DFT results

* La2Ni4GaAs3 (P-4m2, no. 115): DFT-r2SCAN C11 204 GPa, C12 66.6 GPa, C13 96.6 GPa, C33 181 GPa, C44 71.5 GPa, C66 48.5 GPa
* Ca8In (I4/mmm, no. 139): DFT-r2SCAN C11 43.1 GPa, C12 4.3 GPa, C13 15.4 GPa, C33 29.9 GPa, C44 21.6 GPa, C66 4.9 GPa
* Y5Cu2Sb (I4/mcm): DFT-r2SCAN C11 96.0 GPa, C12 46.2 GPa, C13 50.4 GPa, C33 89.6 GPa, C44 38.0 GPa, C66 13.0 GPa
* Mn5B6 (Cmmm, no. 65): DFT-r2SCAN C44 186 GPa, C55 205 GPa, C66 206 GPa
* Cu3CoO6 (Cmmm, no. 65): r2SCAN+U C44 46.1 GPa, C55 54.9 GPa, C66 79.3 GPa
* Sr3Ca3As4P2 (P-62m, no. 189): r2SCAN+rVV10 C11 87.9 GPa, C12 33.6 GPa, C13 27.3 GPa, C33 96.5 GPa, C44 31.4 GPa
* BaRuO4F (P-1, no. 2): DFT-r2SCAN C44 3.6 GPa, C55 19.2 GPa, C66 11.6 GPa, C14 2.8 GPa, C15 -2.0 GPa, C16 2.9 GPa
* C2HAg2ClN2S2 (P2_1/c, no. 14): r2SCAN+rVV10 C46 0.9 GPa
* HfTiN2 (I4_1/amd, no. 141): DFT-r2SCAN C11 594 GPa, C12 127 GPa, C13 123 GPa, C33 576 GPa, C44 147 GPa, C66 151 GPa
* ScTi4Rh5 (P4/mmm): DFT-r2SCAN C11 209 GPa, C12 137 GPa, C13 177 GPa, C33 236 GPa, C44 55.4 GPa, C66 52.2 GPa
* Y3VO5(OH)3 (P2_1/m, no. 11): r2SCAN+U C46 7.8 GPa
* InTaO4 (Pnc2, no. 30): DFT-r2SCAN C11 294 GPa, C12 155 GPa, C13 107 GPa, C22 274 GPa, C23 152 GPa, C33 251 GPa
* Ba2CrO5 (C2/m, no. 12): DFT-r2SCAN (remark: elastically unstable) C11 72.2 GPa, C12 37.0 GPa, C13 12.3 GPa, C22 71.7 GPa, C23 15.9 GPa, C33 44.3 GPa
* CoNi2 (C2/m, no. 12): DFT-r2SCAN C46 -42.0 GPa
* NiRh2Te4 (Fd-3m, no. 227): DFT-r2SCAN C11 159 GPa, C12 64.7 GPa, C44 31.1 GPa
* Sr16V12O39 (P1, no. 1): r2SCAN+U C44 81.7 GPa, C55 82.1 GPa, C66 97.4 GPa, C14 -0.1 GPa, C15 0.0 GPa, C16 0.0 GPa
* CaPdAs (P-6m2, no. 187): DFT-r2SCAN C11 163 GPa, C12 92.1 GPa, C13 46.8 GPa, C33 69.1 GPa, C44 29.3 GPa
* LaCuGa (C2/m, no. 12): DFT-r2SCAN C11 84.7 GPa, C12 45.1 GPa, C13 27.7 GPa, C22 138 GPa, C23 44.1 GPa, C33 101 GPa
* Ti3GaC2 (P6_3/mmc, no. 194): DFT-r2SCAN C11 383 GPa, C12 85.1 GPa, C13 76.3 GPa, C33 318 GPa, C44 126 GPa
* C6H5O3PSn (Cc): r2SCAN+rVV10 C11 39.6 GPa, C12 12.3 GPa, C13 15.3 GPa, C22 11.3 GPa, C23 8.1 GPa, C33 26.2 GPa
* PrIrGe (Pnma): DFT-r2SCAN C11 209 GPa, C12 77.3 GPa, C13 120 GPa, C22 183 GPa, C23 83.1 GPa, C33 133 GPa
* C9H9CuNO2S (P-1, no. 2): r2SCAN+rVV10 C24 0.5 GPa, C25 2.0 GPa, C26 -0.3 GPa, C34 0.8 GPa, C35 -4.1 GPa, C36 -0.1 GPa
* Co3Zn2Ge (C2/m): DFT-r2SCAN C11 282 GPa, C12 110 GPa, C13 67.8 GPa, C22 296 GPa, C23 76.5 GPa, C33 312 GPa
* C18H36La2O18S6 (P-1, no. 2): r2SCAN+rVV10 C44 17.3 GPa, C55 6.5 GPa, C66 11.3 GPa, C14 2.7 GPa, C15 -1.2 GPa, C16 -2.0 GPa
* Ni5O8 (Imm2): r2SCAN+U C44 59.7 GPa, C55 76.6 GPa, C66 24.7 GPa
* CsSnSe3 (P-1, no. 2): r2SCAN+rVV10 C44 6.7 GPa, C55 18.2 GPa, C66 7.7 GPa, C14 -0.9 GPa, C15 -1.5 GPa, C16 1.8 GPa
* AgAu2F12 (P-1, no. 2): r2SCAN+rVV10 C24 1.7 GPa, C25 -1.0 GPa, C26 -0.3 GPa, C34 3.3 GPa, C35 0.2 GPa, C36 -3.5 GPa
* GdAl22O34 (P-1, no. 2): DFT-r2SCAN C24 19.5 GPa, C25 -3.5 GPa, C26 -4.6 GPa, C34 3.3 GPa, C35 9.6 GPa, C36 -9.3 GPa
* Ba2LaZn2TaO8 (P4/mmm, no. 123): DFT-r2SCAN C11 285 GPa, C12 131 GPa, C13 75.9 GPa, C33 224 GPa, C44 61.4 GPa, C66 109 GPa
* Y4AgBiS8 (R3m, no. 160): r2SCAN+rVV10 C11 89.9 GPa, C12 49.7 GPa, C13 48.9 GPa, C33 98.0 GPa, C44 13.6 GPa, C14 4.3 GPa
* TiVAl2 (I4/mmm): DFT-r2SCAN C11 150 GPa, C12 120 GPa, C13 78.1 GPa, C33 182 GPa, C44 127 GPa, C66 110 GPa
* Sc6Zr2Ag (P-62m, no. 189): DFT-r2SCAN C11 114 GPa, C12 48.1 GPa, C13 41.0 GPa, C33 123 GPa, C44 36.2 GPa